Computed values

## otherwise H-covered Si(001)-2×1, band of the symmetric B-H stretch of BH2 bonded to Ge and Si (one mode per cell) at the reacting site after the step BH3(g) → BH2* + H* (at the two atoms of one dimer (bare Si and bare Ge)), 2.4 nm² cell
rev-vdW-DF2 results
remark: the product may have lower forms
mean length of the bonds involved in the stretch: 1.211 angstrom

## amorphous SiO2 with 4.1 OH per nm², band of the N-C stretch of CH3 bonded to N (mixed with the N-C stretch of CH2 bonded to C and N; skeletal bend at Hf bonded to three N and O; the 2nd highest in wavenumber of 3 such; one mode per cell) at the reacting site after the step O-H* + Hf(NEtMe)4 → O-Hf(NEtMe)3* + HNEtMe, 1.5 nm² cell
rev-vdW-DF2 results
remark: one small patch, and a learned potential made the glass; the product may have lower forms
mean length of the bonds involved in the stretch: 1.460 angstrom